Calculated properties

HfIn₂CdO₆ in R3, #146
functional: DFT-PBEsol
minimum optical phonon frequency ω_min at the Γ point (imaginary modes negative): 99.48 1/cm
average high-frequency dielectric constant: 4.939
zero-frequency electronic refractive index (directional average): 2.222
extraordinary minus ordinary refractive index: -0.085

Ga₆AuLa in P4/mmm, #123, pressurized to 5 GPa
functional: hybrid DFT (HSE06)
remark: without LO-TO splitting
highest optical phonon frequency at Γ: 278 1/cm

TlAgNa₂Br₂Cl₄ in P1, #1
functional: DFT-PBEsol
G_Hill: 7.31 GPa
E_VRH: 20.20 GPa
highest phonon frequency at q = 0 for the cell used in the calculation: 209.7 1/cm
energy relative to the composition-weighted average of Na₂AgTlCl₆ and Na₂AgTlBr₆ in their R3 forms: 2.251 meV atom⁻¹
ν (Hill average): 0.382
polycrystalline longitudinal sound velocity: 3.020 km s⁻¹

LuAcNa₂S₄ in P2/m, #10
functional: DFT (r2SCAN)
remark: without LO-TO splitting
highest optical phonon frequency at Γ: 282 1/cm

Pt₅Rh in Cmmm, #65, (010) plane strained biaxially by -1.5%
functional: MACE-MPA-0 (machine-learned potential)
minimum optical phonon frequency ω_min at the Γ point (imaginary modes negative): 90.56 1/cm

iron monoboride (FeB) in Pnma, #62, in the unit cell of VB
functional: DFT (LDA)
total magnetic moment per atom: 0.64 μB per atom
measured: unstrained FeB (FeB type, Pnma): saturation moment per atom 0.56 μB (bulk magnetic measurements)

Cd₃PbTe₄ in Cm, #8
functional: DFT (LDA)
computed smallest direct gap: 1.219 eV

Ga₂Mg₆Ca₃Sr in R3m, #160
functional: MS-PBEl
near-Fermi-level density of states (DOS, window half-width ≈ 0.4 eV): 0.607 states/eV per atom

W₃P₂N in R32, #155
functional: DFT (LDA)
near-Fermi-level density of states (DOS, window half-width ≈ 0.4 eV): 0.546 states/eV per atom
energy relative to the composition-weighted average of WN and WP in their P-6m2 forms: 237.1 meV atom⁻¹

Ag₃CuNa₂Cl₆ in C2, #5, (100) plane strained biaxially by -1.2%
functional: ωB97X
computed smallest direct gap: 7.443 eV

GaInPSb in P2₁/m, #11
functional: optB86b-vdW
remark: doubtful: it includes the strain energy of another functional's geometry
enthalpy of formation: 0.01 eV atom⁻¹

InMo₃ in Cmmm, #65
functional: DFT-PBEsol
cell volume per atom: 16.6 Å³ per atom